DFT results

PBEsol on HSE06 bands with spin–orbit coupling run on AlTe in R-3m, -0.75% biaxial strain in the (0001) plane finished: electron mobility at 300 K (mean over directions) = 104.1 cm²/(V s), electron mobility at 300 K (in the strained plane, on average) = 80.25 cm²/(V s), electron mobility at 300 K (normal to the strained plane) = 151.7 cm²/(V s), hole mobility at 300 K (mean over directions) = 187.8 cm²/(V s), hole mobility at 300 K (in the strained plane, on average) = 82.61 cm²/(V s), hole mobility at 300 K (normal to the strained plane) = 398.1 cm²/(V s)
r2SCAN run on L21 ScPd2In finished: formation energy = -0.9 eV per atom
MACE-MPA-0 (machine-learned potential) run on orthorhombic Pt2Al in Cmc2_1, No. 36, lattice fixed to that of Ni2Al finished: lowest optical phonon at the zone centre (negative if imaginary) = 95.74 cm⁻¹
HISS run on orthorhombic V5Al in Cmmm, No. 65 finished: lowest optical phonon at the zone centre (negative if imaginary) = 155.4 cm⁻¹
MACE-MPA-0 (machine-learned potential) run on tetragonal Ti4Ga3Hg in I4/mmm, No. 139 finished: elastic constant C44 = 101.5 GPa, Poisson's ratio (Hill average) = 0.287, longitudinal speed of sound in a polycrystal = 5.256 km/s, transverse speed of sound in a polycrystal = 2.871 km/s, elastic Debye temperature = 374.5 K
HSE06 run on rhombohedral Ca4N2HCl in R-3m, No. 166 finished: formation energy = -1.2 eV per atom
PBEsol run on InB4PSb4 in I-4 (remark: doubtful) finished: mean electronic relative permittivity = 15.47, long-wavelength refractive index (mean over directions) = 3.933
PBEsol+D3 run on SnZn3Se2STe in Cm finished: hole mass (harmonic mean over directions) = 0.622 m_e
HSE06+BSE run on ilmenite-type CaSnO3, -1% strain applied along the [11-20] axis finished: refractive index at 589 nm with excitons = 2.007
Stillinger-Weber (force field) run on trigonal Cd2HgZnTe4 in P3m1, No. 156, applied [0001]–[11-20] shear of +4.5% finished: lowest optical phonon at the zone centre (negative if imaginary) = 31.42 cm⁻¹
PET-MAD-S 1.6 (machine-learned potential) run on LaNi2As2 in I4/mmm, -0.75% biaxial strain in the (001) plane finished: volume = 17 Å³ per atom
r2SCAN-L run on tetragonal SrMgO2 in P4/nmm, No. 129, lattice fixed to that of BaMgO2 finished: calculated band gap = 3.0 eV
HSE06 run on tetragonal Sr4PBiO in I4mm, No. 107 finished: electron effective mass = 0.26 electron masses
HSE06 run on V3Mo2 in R-3m finished: calculated band gap = 0.0 eV
BLYP run on TaRu in Pmmn, on the lattice of MoRu finished: density of states within about 0.4 eV of the Fermi level = 1.068 states/eV per atom
HSE06 run on monoclinic Ga3AlPSb3 in Cm, No. 8, +1% (010) biaxial strain finished: calculated smallest direct gap = 0.660 eV
r2SCAN run on tetragonal Ru2PtGa4 in I4/mmm, No. 139 finished: density of states within about 0.2 eV of the Fermi level = 0.403 states/eV per atom
PBEsol run on tetragonal Sc3Zn2Cd in P4/mmm, No. 123 finished: volume = 19 Å³ per atom
HSE06+D3(BJ) run on PNO2F6 in C2/m (remark: without LO-TO splitting) finished: highest zone-center phonon = 2519 cm⁻¹
LDA run on Y2GeS in R-3m finished: density of states within about 0.2 eV of the Fermi level = 0.295 states/eV per atom, mean Fermi velocity = 4.558 10⁵ m/s
r2SCAN+D3(BJ) run on rhombohedral Mg2Zn3O5 in R3m, No. 160 finished: calculated smallest direct gap = 1.777 eV; vs experiment: Zn0.6Mg0.4O (alloy, wurtzite, P63mc): optical gap 4.35 eV (film, 298 K, approximate, excitonic absorption edge, barrier layers, optical transmittance)
LDA run on SrPd2SiSb in I4mm finished: formation energy = -0.8 eV per atom
PBEsol run on orthorhombic V2TiWS8 in Pmm2, No. 25 finished: magnetic moment = 0.1 μB per atom
HLE16 run on A-La2O3 (remark: doubtful) finished: calculated band gap = 2.3 eV; vs experiment: band gap 6.0 eV (indirect, approximate)